According to HSE06 ΔSCF on r²SCAN geometries, a Ga atom (neighbours O at 1.89, 1.91, 1.96, 1.98 and 2.13 Å; nearest metal Ga at 3.14 Å) in InGaZnO$_4$ with an amorphous structure (defect-free, melt-quenched sample 5) (remark: not checked against measurements; a learned potential made the glass) has a Ga 2p chemical shift in binding energy, referenced to the average of all Ga sites in the defect-free film of 0.40 eV.